Simulation summary

| crystal | symmetry | theory | modulus of elasticity in shear [GPa] | elastic modulus (E) [GPa] |
|---|---|---|---|---|
| LiO2 | R-3m | r²SCAN+rVV10 | 40 | 100 |
| BaCd2P2 | P-3m1 | r²SCAN+rVV10 | 36 | 89 |
| ScIrAl | Pnma | DFT (r2SCAN) | 43.6 | 119 |
| Mg<sub>2</sub>CrPt<sub>3</sub> | P4/mmm | DFT (r2SCAN) | 78 | 200 |
| FeScO3 | P63/mmc | r²SCAN+U | 82 | 216 |
| Tm2Ni8Be9 | R-3m | DFT (PBE) | 62.2 | 162 |
| smithsonite (zinc carbonate) | R-3c | DFT (r2SCAN) | 58 | 152 |
| CrVF<sub>6</sub> | R-3 | DFT (r2SCAN) | 43 | 95 |